r2SCAN+rVV10 run on HfK2F6 (space group No. 147) finished: lowest Γ-point optical vibrational wavenumber = 66 cm-1, wavenumber of the highest vibrational mode at the Brillouin zone center with TO–LO splitting = 598 cm-1
r2SCAN meta-GGA run on Ni3Hf2Ge4 (space group No. 64) finished: atomic volume = 14.4 Å³ per atom
r2SCAN meta-GGA run on Tl2BiInS4 (space group P2/m) finished: static dielectric constant = 58.3
r2SCAN+rVV10 run on Tl2I3O9 (space group No. 2) finished: largest Brillouin scattering figure of merit n⁷p²/ρv = 868.3 10⁻⁹ m² s/kg, mean refractive index change per unit pressure = 34.02 10⁻³ per GPa, max. stress optical coefficient (SOC) = 25.62 per TPa, maximum acousto-optic figure of merit M_2 for longitudinal waves = 88.5 10⁻¹⁵ s³/kg
derived from HSE06 and from r2SCAN's bands fitted to HSE06's (with spin-orbit coupling) run on Zn4HgTe5 (space group No. 82), temperature: 300, bands: hse06, carriers: electrons, doping: 19 finished: calculated E_g (with SOC) = 1.48 eV
r2SCAN, at 300 K with vibrations run on Pb3CaTe4 (space group No. 221) finished: equilibrium volume at room temperature (r2SCAN + phonons) = 35.09 Å³ per atom
PBEsol with the coupling to phonons run on Rh2Re (space group No. 63) finished: Sommerfeld coefficient = 6.87 mJ/(mol K²)
isotropic Eliashberg theory in r2SCAN run on Ga2Mg2Sr (space group No. 139) finished: r2SCAN superconducting transition temperature from isotropic Eliashberg theory = 0.0 K
r2SCAN meta-GGA run on Sn8Cu7CoCa8 (space group No. 156) finished: atomic volume = 22.2 Å³ per atom
r2SCAN+rVV10 run on ScBr3Cl6 (space group No. 148) finished: G-modulus = 5.3 GPa, Young's modulus E = 12.8 GPa
r2SCAN+rVV10 run on BiAgLi2Se3 (space group No. 2) finished: calculated band gap = 1.77 eV
r2SCAN meta-GGA run on SnTl2F6 (space group No. 225) finished: density ρ = 6.51 g/cm3, formation energy ΔE_cp relative to the most competing phases = 32 meV atom⁻¹, atomization energy per atom = 3.84 eV/atom
r2SCAN+rVV10 with independent particles and HSE06's gap run on BaGe2Se5 (space group No. 227) finished: spread in the absorption edge across light polarizations = 0.00 eV, abs. coeff. (589 nm) = 0.00 per μm
DFT (PBEsol) run on FeCu2Ca3N4 (space group No. 115) finished: ΔH_f = -0.56 eV/atom
r2SCAN meta-GGA run on Nb3Pb2RbO10 (space group No. 7) finished: conduction-band density of states effective mass = 1.41 m_0, m*_e along the lightest axis = 0.42 m_0, vertical energy gap from the conduction band edge to the next band up = 0.02 eV, hole density-of-states effective mass = 2.00 m_0, minimum eigenvalue of the hole effective-mass tensor = 0.57 m_0, VB1–VB2 splitting at the VBM = 0.00 eV
DFT (PBE) run on HgBr2Cl4 (space group P2/m) finished: net spin moment = 0.00 μB/atom